DFT results

compound; symmetry; system; theory; remark; result
surface decomposition of Mo(CH₂CHCH)* to Mo* + CH₂CHCH* over Mo(110); -; -; harmonic transition-state theory on RPBE//rev-vdW-DF2; -; "lg(k_fwd/s⁻¹) at 200 °C 8.9; lg(k_fwd/s⁻¹) at 300 °C 9.5; lg(k_fwd/s⁻¹) at 400 °C 9.9; log10 of the backward rate constant in site⁻¹ s⁻¹ at 300 °C and unit coverages 6.9"
Si₀.₅Ge₀.₅(100)-(2×1) with one H per dimer atom; -; "etch step (*Ge)Ge(OH)3 + H2O(g) + H2O(g) → *GeH + Ge(OH)4(g) + H2O(g) (H2O breaking the last Ge-Ge back bond, with a second H2O as the proton's relay; once the site has reacted with 2 H2O), 1.22 nm² supercell"; r2SCAN+rVV10; "not checked against measurements; one random arrangement of the alloy"; "total adsorption energy of both molecules before reaction, negative if bound -1.01 eV; reaction energy from the separated reactants to the separated products 0.24 eV; reaction energy to the adsorbed products, referenced to the separated reactants, excluding desorption -0.70 eV; total desorption energy of both volatile products 0.94 eV"
the reaction Al(CH3)3Cl* → Al(CH3)2Cl* + CH3* on Co(0001); -; -; harmonic transition-state theory on rev-vdW-DF2; "this method missed its lab check on barriers; a bond is so stretched that an adsorbate may be little more than its pieces; a reactant or product has no intact minimum"; "lg(k_fwd/s⁻¹) at 200 °C 11.6; lg(k_fwd/s⁻¹) at 300 °C 11.8; lg(k_fwd/s⁻¹) at 400 °C 11.8"
iridium oxide IrO₂; P4₂/mnm, No. 136; aluminum at the oxygen position; r²SCAN; -; "Bader charge on Al 2.39 e; Al magnetic moment 0.0 μ_B; relaxation volume ΔV_rel 7.7 Å³; closest Al-O contact 1.81 angstrom"
alpha-quartz SiO₂; -; oxygen–phosphorus complex (Oᵢ–P_Si), charge 0, spin 1/2, about C2 symmetry, nucleus: Si with 4 O at 1.61 to 1.62 Å, 3.26 Å from the atom with the most spin, mean of 2 alike; PBEsol on HSE06 geometries; the isotropic part lacks core polarization; "²⁹Si a_iso -0.01 MHz; anisotropic ²⁹Si hyperfine constant b (A∥ = a + 2b) -0.33 MHz"
gas-phase dissociative electron attachment e⁻ + CoCl2(NMe3) → CoCl(NMe3)⁻ + Cl; -; -; B2GP-PLYP-D3(BJ)//ωB97X-D3(BJ); not checked against measurements; thermochemical onset at 0 K 3.74 eV
the reaction C2H2* + O* → CHC* + OH* on W(110); -; -; harmonic transition-state theory on RPBE//rev-vdW-DF2; -; "log10 of the forward rate constant in s⁻¹ at 200 °C, per site at unit coverages -6.5; log10 of the forward rate constant in s⁻¹ at 300 °C, per site at unit coverages -3.1; log10 of the forward rate constant in s⁻¹ at 400 °C, per site at unit coverages -0.6; log10 of the backward rate constant in site⁻¹ s⁻¹ at 300 °C and unit coverages 8.3"
ordered Ge₀.₂₅Si₀.₇₅; P4̄m2, No. 115; gold at the silicon position, ordered alloy, Wyckoff position 2g with 2 Si and 2 Ge neighbors at an average distance of 2.38 Å; HSE06; this method missed its lab check; "upper limit of the stable charge-state range 1 e; q_min (lowest stable charge state) -1 e"
thermal ALD of MoSi₂ on Si-terminated tetragonal MoSi₂(112) using Mo(PF₃)₆ and then Si₃H₈; -; doses: 10 Pa for 2 s then 100 Pa for 10 s, with 5 s purges; a mean-field microkinetic model on optB88-vdW//rev-vdW-DF2 (worse than guessing on published processes); "this model missed its lab check; saturation is unsure, as dense layers rebuild the surface; no growth of MoSi2; that may be false, as this functional puts deposition too far uphill"; "net Mo gain per ALD cycle at a substrate temperature of 400 °C 0.00 atoms/nm²; net Si gain per ALD cycle at a substrate temperature of 400 °C 0.00 atoms/nm²"
Sc solute at the (112̄1)[11̄00] symmetrical tilt grain boundary in hcp Ru; -; Ru substitutional site, 3.2 Å off the boundary plane, 1 solute/0.84 nm²; r²SCAN; this method missed its lab check; E_seg relative to a substitutional site in bulk Ru (negative if bound) -0.10 eV
the reaction Mo(NH2)Cl4* → Mo(HCl)(NH)Cl3* on Mo/N-terminated β-Mo2N(001); -; -; optB88-vdW//rev-vdW-DF2; this method puts whole depositions too far uphill; reaction energy relative to isolated adsorbed species, without coadsorbate interactions 1.36 eV
conversion of surface-bound Al(CH₃)₃Cl and Rh(PF₃)₂ into surface-bound Rh(CH₃)(PF₃)₂ and Al(CH₃)₂Cl on Rh(211); -; -; harmonic transition-state theory on optB88-vdW//rev-vdW-DF2; "the same calculation in rev-vdW-DF2 missed its lab check on barriers; a pose with a barely broken bond is lower; only an estimate, as no saddle converged"; "log10 of the forward rate constant in s⁻¹ at 200 °C, per site at unit coverages 0.7; log10 of the forward rate constant in s⁻¹ at 300 °C, per site at unit coverages 2.6; log10 of the forward rate constant in s⁻¹ at 400 °C, per site at unit coverages 3.9"